r2SCAN+rVV10 predicts that Tl2SiS3 (space group No. 2) has an electron effective mass of 0.56 electron masses.
r2SCAN+rVV10 predicts that K2ZnGeS4 (space group No. 82) has an electron effective mass of 0.48 electron masses.
DFT-r2SCAN gives LaRuH5 (space group No. 71) an electron effective mass of 0.46 electron masses.
r2SCAN+rVV10 predicts that CmPoBr (space group No. 129) has an electron effective mass of 0.37 electron masses.
r2SCAN+U+rVV10 gives MgNi3F8 (space group No. 166) an electron effective mass of 8.30 electron masses.
r2SCAN+rVV10 predicts that Tl2CaGeBr6 (space group R3) has an electron effective mass of 1.00 electron masses.
r2SCAN+U gives WSi2O6 (space group C2/c) an electron effective mass of 15.00 electron masses.
r2SCAN+rVV10 gives LaTaS4 (space group No. 141) an electron effective mass of 0.72 electron masses.
r2SCAN+rVV10 predicts that Cs2NaLuI6 (space group No. 225) has an electron effective mass of 1.20 electron masses.
r2SCAN+rVV10 gives RbGeNbS5 (space group No. 2) an electron effective mass of 0.54 electron masses.
DFT-r2SCAN gives CdSeF6 (space group No. 148) an electron effective mass of 1.10 electron masses.
DFT-r2SCAN gives Na4RuN3 (space group No. 9) an electron effective mass of 11.00 electron masses.